Calculated properties

BaLaZn₂Si₂ in P-3m1, no. 164 / r2SCAN meta-GGA / formation energy -0.60 eV per atom
Zn2SeTe in I-42d / HSE06 hybrid DFT / formation energy -0.73 eV per atom
HfTi₂Cu₃Ga₃ in Amm2, no. 38 / PET-OMat-S (machine-learned potential) / formation energy -0.30 eV per atom
V₃W in Fm-3m, no. 225 / PET-OMat-S (machine-learned potential) / formation energy -0.04 eV per atom
CoMoAs₂ in P6₃/mmc, no. 194 / HSE06 hybrid DFT (remark: doubtful: it includes the strain energy of another functional's geometry) / formation energy -0.24 eV per atom
Ca₆PdAu₅ in Cmmm, no. 65 / DFT (PBEsol) / formation energy -0.73 eV per atom
CsHgTlCl₆ in P312, no. 149 / r2SCAN meta-GGA / formation energy -1.19 eV per atom
Ta₂Ru₅As in Pbam, no. 55 / r2SCAN+D3(BJ)-ATM / formation energy -0.42 eV per atom